When an isolated sheet of HfSe₂ (under an in-plane biaxial strain of +1%) is calculated with DFT-PBEsol, the calculated minimum vertical band gap is 1.442 eV.
When Pb₄CuSe₄S₄ (R3m) (under biaxial strain of +2.4% in the (0001) plane, other dimensions fixed) is calculated with PET-MAD-S 1.6 (machine-learned potential), the E_strained − E_unstrained is 8.488 meV/atom and the average of the two in-plane principal stresses (tension taken as positive) is 2.002 GPa.
When AlInScN₃ (P3m1) is calculated with PET-OMat-S (machine-learned potential) (remark: without LO-TO splitting), the maximum zone-center phonon frequency (no LO-TO splitting) is 644 cm-1.
We ran WC on NiMnInAl (P4/mmm) (under biaxial strain of +3% in the (001) plane, other dimensions fixed) and found that its total magnetic moment per atom is 0.74 Bohr magnetons per atom.